DFT results

orthorhombic Sn₂Ge₄SiC in Fmm2, +2.4% uniaxial strain along [001] by HSE06 -> lowest Γ-point phonon frequency excluding acoustic modes (imaginary reported as negative) 84.38 cm^-1
orthorhombic CdSn₃O₄ in Amm2, +2% biaxial strain in the (001) plane, other dimensions held by HSE06+D3(BJ) -> lowest Γ-point phonon frequency excluding acoustic modes (imaginary reported as negative) 77.12 cm^-1
rhombohedral InGa₅Sb₆ in R3, +1% biaxial strain in the (0001) plane by r2SCAN -> lowest Γ-point phonon frequency excluding acoustic modes (imaginary reported as negative) 39.86 cm^-1
tetragonal ordered Al₀.₅In₀.₅O in I4mm, -2% uniaxial strain along [110] by r2SCAN -> lowest Γ-point phonon frequency excluding acoustic modes (imaginary reported as negative) 204.9 cm^-1, relative permittivity ε_r (electronic contribution, averaged over directions) 4.507, long-wavelength index of refraction (isotropic average) 2.123
orthorhombic Ca₂MgBiAs in Cmc2₁ by PET-OMat-S (machine-learned potential) -> lowest Γ-point phonon frequency excluding acoustic modes (imaginary reported as negative) 55.86 cm^-1, Tr(κ_L)/3 at room temperature 1.098 W/(m K), average lattice thermal conductivity of the isotopically pure crystal at room temperature 1.109 W/(m K)
trigonal FrK₂F₃ in P3̄m1, -1.2% uniaxial strain along [0001] by SG4 -> lowest Γ-point phonon frequency excluding acoustic modes (imaginary reported as negative) 49.56 cm^-1, relative permittivity ε_r (electronic contribution, averaged over directions) 2.253, long-wavelength index of refraction (isotropic average) 1.501, birefringence n_∥ − n_⊥ relative to the optic axis -0.036
tetragonal Sr₂Ir₂AlSi in P4mm, -4.5% biaxial strain in the (001) plane by HSE06 -> lowest Γ-point phonon frequency excluding acoustic modes (imaginary reported as negative) 93.93 cm^-1
HfRhP in P-62m by MACE-MPA-0 (machine-learned potential) -> lowest Γ-point phonon frequency excluding acoustic modes (imaginary reported as negative) 72.29 cm^-1